## AlH(CH3) adsorbate on the Al/Ni-terminated NiAl(110) slab with a pre-existing Ni adlayer of 22.4 atoms nm⁻², cell cross-section 0.94 nm^2
RPBE//rev-vdW-DF2 results
remark: the same calculation in rev-vdW-DF2 missed its lab check on clean surfaces; an adsorbed state may be short-lived
formation energy (against Al(s) and CH4(g)): -0.82 eV
change in adsorption energy from the clean surface (positive if weaker): -0.71 eV

## W vacancy near the interface of h-BN on monolayer WSe2, 3.2 Å into the monolayer WSe2 from interface 2, at a site bonded to 6 Se, Fermi level at the VBM of monolayer WSe2, against bcc W
HISS results
remark: one site in one model; includes a wider rearrangement of the stack; the carrier is trapped on other atoms nearby; not converged with the cell's size; a hybrid's energy for a metal is a doubtful reference; not checked against measurements
formation energy (charge -1): 6.81 eV
formation energy (charge -2): 8.01 eV
formation energy (charge -3): 9.98 eV